| Crystal | System | Theory | Remark | Result |
|---|---|---|---|---|
| silicon (100)-(2×1) with a single fluorine on each dimer atom | etch step (*Si)2(*SiF)Si• + PF5(g) → (*Si)2(*SiF)SiF + PF4(g) (the dangling bond taking F from PF5), 1.18 nm² cell | HSE06-D3(BJ)//r²SCAN+rVV10 | not checked against measurements; the path was followed in a higher electronic state | energy of adsorption before the reaction step (negative if bound) -0.30 eV |
| H-precovered 4H-SiC(000-1) surface with bilayer steps, bare only where the reaction needs open sites | reaction NH3(g) → NH2* + H* (dissociative adsorption; NH2 goes to the Si atom and H to the C atom) at an atom of a step's edge and a top atom bonded to it (bare Si and bare C), 2.62 nm² cell | HSE06-D3(BJ)//r²SCAN+rVV10 | not checked against measurements | energy of adsorption before reaction, with negative values for bound states -1.50 eV; energy of reaction, from isolated reactants to product -3.35 eV |